Calculated properties

[PBEsol ΔSCF on r2SCAN+rVV10 geometries] α-cristobalite SiO2(101) surface with 4.9 single silanol groups per nm², O atom (in C2HO3Ru; bonded to C; one of 2 alike) of the adsorbed product of the step O-Ru(C5H5)(CO)2* + H2O → O-Ru(OH)(CO)2* + CpH (earlier: RuCpEt(CO)2 binds at O-H and loses Et as C2H6), adsorption density 0.61 nm⁻² (remark: its lab check passed, but had no case like this; the product may have lower forms): core-level O 1s binding energy (from the vacuum level of the adsorbate-free surface, calibrated to one measured line) = 539.92 eV, core-level O 1s binding-energy shift (relative to the substrate's own line) = 1.98 eV